{"compound": "CaYZn2Ga2", "space_group": "P-3m1", "system": "under biaxial strain of +1% in the (0001) plane", "method": "PBEsol", "density of states within about 0.2 eV of the Fermi energy [states/eV per atom]": 0.396, "ΔE vs. the undeformed cell [meV/atom]": 1.531, "average in-plane stress (σ_xx + σ_yy)/2 (tensile > 0) [GPa]": 1.445}